First-principles data

monoclinic ScSeS(001) slab (C2/m), film 20.2 angstroms in thickness by r2SCAN meta-GGA -> theoretical electronic band gap 0.8 eV
monoclinic AgOF (C2/m) by r2SCAN-L (remark: doubtful: it includes the strain energy of another functional's geometry) -> formation energy from the elements -0.7 eV atom⁻¹
La8As3Se5 (R-3m), Br substituting for Se (site 1 of 3), 1 in 10 by r2SCAN+rVV10+SOC (remark: doubtful: it includes the strain energy of another functional's geometry) -> ΔE_sub 1.1 eV
orthorhombic ZrGeSSe3 (Cmc2_1) by rVV10 -> lowest q = 0 optical phonon frequency ν_opt (minus sign if imaginary) 38.39 cm-1
dinickel silicide, (100)-oriented film, around 8 Å in thickness by GGA-PBEsol -> workfunction 4.8 eV
tetragonal LaRuSn3 (I4mm) by HSE06 hybrid DFT -> density of states within about 0.4 eV of the Fermi energy 0.332 states/eV per atom
tetragonal Cu8In(100) slab (I4/mmm), film 3.9 angstroms in thickness by r2SCAN meta-GGA -> mean NN distance 2.445 angstrom, height difference between the highest and lowest nuclei in the film 2.432 angstrom, minimum nearest-neighbour distance 2.370 angstrom
orthorhombic Al2GeSe (Pmmm) by TM -> density of states within about 0.4 eV of the Fermi energy 0.239 states/eV per atom
tetragonal PdGa4Al (I4/mcm) by r2SCAN+rVV10+SOC (remark: doubtful) -> density of states within about 0.4 eV of the Fermi energy 0.234 states/eV per atom
tetragonal CaAu2GaAl(100) slab (I-4m2), film 8.3 angstroms in thickness by AM05 -> density of states within about 0.2 eV of the Fermi energy 0.562 states/eV per atom
trigonal CdZn3S3Se (P3m1), neutral V_Se defect, 32-atom host supercell by r2SCAN meta-GGA -> mean outward displacement of first-shell atoms from the defect site -0.257 angstrom, largest host-atom relaxation distance 0.547 angstrom
hexagonal Mg4IrRhGe2(11-20) slab (P-6m2), film 6.4 angstroms in thickness by r2SCAN meta-GGA -> workfunction 4.1 eV